According to r²SCAN+rVV10, CH4FMgNa3O7P2 (#11) has a mean net atomic charge of F from Bader analysis of -0.90 e.
According to DFT (r2SCAN), ScVO8Se2 (#14) has a mean net atomic charge of Sc from Bader analysis of 2.19 e, a mean net atomic charge of V from Bader analysis of 2.30 e, a mean net atomic charge of Se from Bader analysis of 2.15 e and a mean net atomic charge of O from Bader analysis of -1.10 e.
According to DFT (r2SCAN), Ba3Ag2Zn2 (Immm) has a mean net atomic charge of Ba from Bader analysis of 1.10 e, a mean net atomic charge of Ag from Bader analysis of -1.14 e and a mean net atomic charge of Zn from Bader analysis of -0.52 e.
According to DFT (r2SCAN), Au3Ir3RhLa8 (#166) has a mean net atomic charge of La from Bader analysis of 1.38 e, a mean net atomic charge of Rh from Bader analysis of -1.66 e, a mean net atomic charge of Ir from Bader analysis of -1.88 e and a mean net atomic charge of Au from Bader analysis of -1.26 e.